Crystal & System & Functional & Remark & Stable charge state across the a-Si$_{3}$N$_{4}$ band gap [e] \\
\hline
O vacancy near the interface of SiO2 on Si3N4 (model 2) & a-SiO$_{2}$ side, 4.2 Å from interface 1, site with 2 Si nearest neighbors & TASK & one site in one model; shallow levels aren't counted & 0.00 \\